Q: What does GGA-PBEsol give for tetragonal RuTi₂B₂ [P4/mbm, tetragonal]?
A: The V/N is 11 Å³/atom.

Q: What does r2SCAN meta-GGA give for monoclinic In₈AuPd₁₅ [Cm, monoclinic]?
A: The unit-cell edge length a is 11.31 Å, the cell length b is 8.496 Å and the c-axis lattice parameter is 9.992 Å.

Q: What does r2SCAN meta-GGA give for orthorhombic Cu₅Pt₆As [Immm, orthorhombic]?
A: The formation energy from the elements is -0.2 eV per atom.

Q: What does HSE06 hybrid DFT give for the (110) surface of triclinic Cs₃Te₂Se₂ [P1̄, triclinic] (8.8 Å film)?
A: The calculated minimum vertical band gap is 1.491 eV.

Q: What does HSE12s give for trigonal GaCu₂Ni₃ [P3̄m1, trigonal]?
A: The calculated bandgap is 0.0 eV.

Q: What does PET-OMat-S (machine-learned potential) give for rhombohedral Sc₈Si₄TeSe₃ [R3̄m, rhombohedral]?
A: The incompressibility is 71 GPa.

Task: estimate the r2SCAN meta-GGA result for monoclinic Ti₂Ga₃AlO₁₀ [Cm, monoclinic].
Answer: density 4.678 g/cm³, mean nearest-neighbour (NN) spacing 1.881 Å, unit-cell edge length a 9.705 Å, cell length b 3.627 Å, c-axis lattice parameter 9.922 Å and conventional unit-cell parameter β 90.70 °

Task: estimate the mBEEF result for the (110) surface of cubic PrMg₃ [Fm3̄m, cubic] (5.2 Å film).
Answer: calculated bandgap 0.0 eV

Q: What does GGA-PBEsol give for monoclinic Zn₂HgCdTe₃Se [Pm, monoclinic] (remark: doubtful: the gap is so narrow that the bands may be inverted)?
A: The conduction-band effective mass is 0.04 m₀.

Experiment gives undoped SiO2 (amorphous, fused silica) a band gap of 9.0 eV (298 K).
Q: What does MN15-L give for a Se-for-Si substitution (SeSi) (site 2 of 2) in orthorhombic SiO₂ [P2₁2₁2₁, orthorhombic] (1 in 8)?
A: The calculated largest gap near EF is 4.169 eV and the calculated occupied-unoccupied gap is 4.169 eV.

Task: estimate the DFT-LDA result for orthorhombic In₂Ti [Cmmm, orthorhombic].
Answer: density of states within about 0.2 eV of the Fermi energy 0.535 states/eV per atom

Q: What does r2SCAN meta-GGA give for a C-for-As substitution (CAs) in rhombohedral CuGeAsTe [R3m, rhombohedral] (1 in 7)?
A: The density of states within about 0.4 eV of the Fermi energy is 0.286 states/eV per atom.

Q: What does HSE06 hybrid DFT give for a Zn-for-Pd substitution (ZnPd) (site 3 of 4) in tetragonal AgPd₉Zr₂ [P4/mmm, tetragonal] (1 in 18)?
A: The density of states within about 0.4 eV of the Fermi energy is 0.219 states/eV per atom.

Task: estimate the r2SCAN meta-GGA result for a Fe-for-Ni substitution (FeNi) in cubic CdNi₄Sc [F4̄3m, cubic] (1 in 16).
Answer: energy of substitution 0.4 eV

Task: estimate the r2SCAN+rVV10 result for orthorhombic Au₄CsRbAs₂ [F222, orthorhombic] (remark: doubtful).
Answer: RI at 589 nm 3.074

Task: estimate the SG4 result for the (010) surface of monoclinic HgCd₂Se₂Te [Cm, monoclinic] (6.6 Å film).
Answer: electron affinity (EA) 4.0 eV